Computed values

KCuTe in P63/mmc by r2SCAN+rVV10 -> formation enthalpy -0.69 eV atom⁻¹
ScPtP in P-62m, #189 by r2SCAN -> formation enthalpy -1.33 eV atom⁻¹